Computed values

At the r2SCAN meta-GGA level, hexagonal SnRhLa (10-10) (space group #189) (19.3-Å-thick slab) shows a surface energy of 1.10 J/m2. According to MS-PBEl, triclinic CuClI (100) (space group #2) (16.2-Å-thick slab) (remark: doubtful: it includes the strain energy of another functional's geometry) has a surface energy of 0.18 J/m2.